* tetragonal CsCrF3 (space group I4/mcm, tetragonal): r2SCAN meta-GGA heat of formation -2.88 eV atom⁻¹
* orthorhombic BaLaScO4 (space group Aem2, orthorhombic): DFT (PBE) heat of formation -3.23 eV atom⁻¹
* CsPd2P2 (space group Cmcm): DFT (PBEsol) heat of formation -0.58 eV atom⁻¹
* orthorhombic Ta2Os (space group Cmcm, orthorhombic): DFT (PBE) heat of formation -0.28 eV atom⁻¹
* orthorhombic RbTlCl2 (space group Pmma, orthorhombic): HSEsol heat of formation -1.52 eV atom⁻¹
* trigonal NaLaMg7As6 (space group P312, trigonal): r2SCAN meta-GGA heat of formation -0.93 eV atom⁻¹
* trigonal KAg3S2 (space group P-3m1, trigonal): HSE06 hybrid DFT heat of formation -0.48 eV atom⁻¹
* orthorhombic RbU2O6 (space group Ima2, orthorhombic): r2SCAN meta-GGA heat of formation -3.21 eV atom⁻¹
* tetragonal Mn6Zn2CN (space group P4/mmm, tetragonal): r2SCAN meta-GGA heat of formation -0.25 eV atom⁻¹
* tetragonal YRu2Ga2 (space group I4/mmm, tetragonal): r2SCAN meta-GGA heat of formation -0.45 eV atom⁻¹
* GeVO4 (space group Pmmm): r²SCAN+U heat of formation -2.19 eV atom⁻¹
* HoMn2Si2 (space group I4/mmm): r2SCAN meta-GGA heat of formation -0.64 eV atom⁻¹
* monoclinic AgNi2F6 (space group P2_1/c, monoclinic): r²SCAN+rVV10 heat of formation -1.93 eV atom⁻¹
* tetragonal La2MgSb2 (space group P4/mbm, tetragonal): r2SCAN meta-GGA heat of formation -1.10 eV atom⁻¹
* cubic NbIrSi (space group F-43m, cubic): r2SCAN meta-GGA heat of formation -0.84 eV atom⁻¹
* CsSb3O4Cl2 (space group P1): r²SCANh heat of formation -1.50 eV atom⁻¹
* tetragonal GdNi4As2 (space group P4_2/mnm, tetragonal): r2SCAN meta-GGA heat of formation -0.63 eV atom⁻¹
* cubic Sc6ZnGaO2 (space group Fm-3m, cubic): r2SCAN meta-GGA heat of formation -1.59 eV atom⁻¹
* BaCo2S4 (space group I4/m): r2SCAN meta-GGA heat of formation -0.94 eV atom⁻¹
* monoclinic TlCrCl3 (space group Cc, monoclinic): r²SCAN+U heat of formation -1.29 eV atom⁻¹
* cubic VRu3C (space group Pm-3m, cubic): r2SCAN meta-GGA heat of formation 0.06 eV atom⁻¹
* orthorhombic lithium manganese arsenate (space group Cmcm, orthorhombic): r²SCAN+U heat of formation -1.95 eV atom⁻¹
* triclinic Mn4F11 (space group P1, triclinic): r²SCAN+U heat of formation -2.77 eV atom⁻¹
* LiSO3F (space group C2/m): r²SCAN+rVV10 heat of formation -1.96 eV atom⁻¹